[r2SCAN] amorphous phase of In-Ga-Zn-O with 2:3:1 cation stoichiometry, In atom (bonded to 6 O at 2.09 to 2.25 Å), defect-free, quenched sample 2 (remark: such values missed their lab check, which had only other elements; a learned potential made the glass): quadrupole coupling C_Q of ¹¹⁵In = 202 MHz, field-gradient asymmetry η = 0.84
[LAK on r2SCAN geometries] amorphous phase of In-Ga-Zn-O with 10:1:1 cation stoichiometry, In atom (bonded to 6 O at 2.14 to 2.27 Å), defect-free, quenched sample 4 (remark: such values missed their lab check, which had only other elements; a learned potential made the glass): quadrupole coupling C_Q of ¹¹⁵In = 162 MHz